Computed values

copper in Fm-3m, (111) cleavage with Re replacing Cu atoms at the fracture plane, 4.52 Re per nm² or 1 per 4 primitive cells of the plane, neutral cell, cut between atomic planes 2.06 Å apart / RPBE on rescaled r2SCAN geometries (remark: not checked against measurements; may be of another magnetic state) / relaxed work of separation W<sub>sep</sub> (both surfaces combined): 2.62 J m-2
Al in Fm-3m, cleavage through a sheet of Mg on Al sites in the (111) plane, 3.63 Mg per nm² or 1 per 4 primitive cells of the plane, neutral cell, cut between atomic planes 2.30 Å apart / r2SCAN+rVV10 on r2SCAN geometries (remark: not checked against measurements) / relaxed work of separation W<sub>sep</sub> (both surfaces combined): 2.01 J m-2